| crystal | symmetry | method | remark | result |
|---|---|---|---|---|
| La$_3$YCu$_2$O$_8$ (lanthanum yttrium copper oxide) | P4mm | r²SCAN | - | distance to the next valence band of its spin 0.09 eV |
| BaPtV$_2$O$_8$ (barium platinum vanadium oxide) | P-3 | r²SCAN | - | field gradient Vzz (Ba) -4.18 ×10²¹ V/m²; field gradient's asymmetry (Ba) 0.00; quadrupole coupling size (Ba) 23.8 MHz; highest NQR line (Ba) 11.9 MHz; field gradient Vzz (V) 1.01 ×10²¹ V/m²; field gradient's asymmetry (V) 0.00 |
| intermetallic LaMg$_2$Au$_4$In | R-3m | r²SCAN | - | permittivity at 633 nm (ε1) -7.0; permittivity at 633 nm (ε2) 24 |
| NiCo$_2$RhO$_6$ (nickel cobalt rhodium oxide) | R3 | r2SCAN+U | - | magnetisation 0.36 T; spin polarisation at Fermi level 100 % |
| In3Ga3Sn8 | Immm | r²SCAN | - | permittivity at 633 nm (ε1) -35; permittivity at 633 nm (ε2) 27 |
| Mg5Hf | P4/mmm | r²SCAN | - | bulk modulus 49 GPa |
| ZnAl2Se4 | Pm | r2SCAN+rVV10 shifted to the HSE06 gap | - | refractive index at long wavelengths 2.40; electronic permittivity 5.77; refractive index at 589 nm 2.53; birefringence at long wavelengths 0.083; birefringence at 589 nm 0.090; onset of direct absorption at 1 per μm 3.22 eV |
| Sr$_2$RhIr$_3$As$_4$ (strontium rhodium iridium arsenide) | P-4m2 | r²SCAN | - | net moment 0.03 μB per atom |
| intermetallic Sr$_2$AuGa$_7$ | P-4m2 | r²SCAN | - | interband ε2 (3 eV) 17; interband ε2 (5 eV) 5.5 |
| Sr$_2$CePuN$_4$ (strontium cerium plutonium nitride) | P2/m | r2SCAN shifted to the HSE06 gap | - | refractive index at long wavelengths 2.90; electronic permittivity 8.41; refractive index at 589 nm 3.37; birefringence at long wavelengths 0.464; birefringence at 589 nm 1.219; onset of direct absorption at 1 per μm 1.40 eV |
| Sr$_2$Pd$_5$As$_2$ (strontium palladium arsenide) | P4/mmm | r²SCAN | - | density 7.90 g/cm³ |
| C$_7$H$_{13}$NO$_2$ | P-1 | r2SCAN+rVV10 | - | elastic constant (C44) 10.7 GPa; elastic constant (C55) 8.1 GPa; elastic constant (C66) 7.5 GPa; elastic constant (C14) -4.0 GPa; elastic constant (C15) -4.3 GPa; elastic constant (C16) -2.5 GPa |
| rhombohedral CoZrF6 | R-3 | r2SCAN+U | - | electrons per atom (filled shells, Co 3d) 7.1; band centre from the valence band top (filled shells, Co 3d) -2.00 eV; electrons per atom (filled shells, Zr 4d) 1.5; band centre from the valence band top (filled shells, Zr 4d) -4.89 eV; electrons per atom (filled shells, F 2p) 5.6; band centre from the valence band top (filled shells, F 2p) -3.93 eV |
| RhCuB (rhodium copper boride) | Fdd2 | r²SCAN | - | mean interband ε2 from 800 to 2500 nm 36 |
| intermetallic RhPd$_2$ | I4/mmm | r²SCAN | - | bulk modulus 200 GPa |
| intermetallic VRu$_2$Pt | P4/mmm | r²SCAN | metallic, and in good metals electrons carry most of the heat | bulk over shear modulus 1.67; longitudinal sound speed 6.31 km/s; transverse sound speed 3.65 km/s; mean sound speed 4.05 km/s; Debye temperature 503 K; minimum lattice thermal conductivity 1.3 W/(m K) |
| Sc5Rh3 | Cmmm | r²SCAN | - | nearest neighbours (Sc–Rh) 2.73 Å; nearest neighbours (Sc–Sc) 2.89 Å |
| Sr$_2$CaLaTe$_4$ (strontium calcium lanthanum telluride) | P2/m | r2SCAN+rVV10 | - | reflectance (450 nm) 22 %; reflectance (550 nm) 16 %; reflectance (633 nm) 13 %; reflectance (650 nm) 13 % |
| MgFeGe (magnesium iron germanide) | P4/nmm | r²SCAN | - | mean Bader charge (Mg) 1.59 e; mean Bader charge (Fe) 0.00 e; mean Bader charge (Ge) -1.60 e |
| Ba$_5$Bi$_2$OTe | P4/mmm | r2SCAN+rVV10 | - | gap slope with pressure -47.3 meV/GPa; calculated gap slope with log volume 1.63 eV; calculated least direct gap slope with log volume 1.63 eV; hydrostatic bulk modulus 34.6 GPa |
| (C6H10N2)Cl2 | P-1 | r2SCAN+rVV10 | - | hole mass (at 19° from [10−1]) 1.0 m_e; hole mass (at 21° from [101]) 2.9 m_e; hole mass (at 11° from the normal to the ac plane) 11 m_e |
| ThIr$_3$B$_2$ (thorium iridium boride) | P6/mmm | r²SCAN | - | hydrostatic bulk modulus 267 GPa |
| intermetallic Ba$_8$AgGa$_2$ | C2/m | r²SCAN | - | energy above hull 10 meV/atom; cohesive energy 2.48 eV/atom; density 4.56 g/cm³ |
| Ba(IO$_3$)$_2$·H$_2$O | C2/c | r²SCAN | - | field gradient Vzz (Ba) 10.2 ×10²¹ V/m²; field gradient's asymmetry (Ba) 0.10; quadrupole coupling size (Ba) 58.3 MHz; highest NQR line (Ba) 29.2 MHz; field gradient Vzz (H) 3.71 ×10²¹ V/m²; field gradient's asymmetry (H) 0.12 |